Computed values

We ran DFT-r2SCAN on YSc3Ag4 in P4/mmm and found that its 4d-projected electron count per Y site in the occupied bands is 2.2, its centroid of the occupied Y 4d PDOS (EF = 0) is -1.91 eV, its 3d-projected electron count per Sc site in the occupied bands is 1.8, its centroid of the occupied Sc 3d PDOS (EF = 0) is -1.74 eV, its 4d-projected electron count per Ag site in the occupied bands is 9.7 and its centroid of the occupied Ag 4d PDOS (EF = 0) is -5.32 eV.